Simulation summary

According to DFT-LDA, ordered In1.5Ga0.5O3 in #146 has a conduction-band effective mass of 0.16 mₑ.
At the SCAN level, Ge4SeSnTe4 in #8 ((100)-plane biaxial strain: -3%) (remark: doubtful: the gap is so narrow that the bands may be inverted) shows a conduction-band effective mass of 0.18 mₑ.
At the GGA-PBE level, Ta2VNbO10 in Amm2 (at 15 GPa) (remark: doubtful) shows a conduction-band effective mass of 1.96 mₑ.
According to GGA-PBEsol, LaO7ScSi2 in #5 has a conduction-band effective mass of 2.00 mₑ.